TASK run on H interstitial near the a-SiO2/β-Ga2O3(-201) interface, 5.2 Å into the β-Ga2O3 from interface 1, bonded to 1 O at charge +1, bonded to 1 Ga at charge -1 (remark: one site in one model; shallow levels aren't counted; its depth differs with its charge) finished: stable charge with the Fermi level at the VBM of β-Ga2O3 = 1 e, stable charge with the Fermi level at the CBM of β-Ga2O3 = -1 e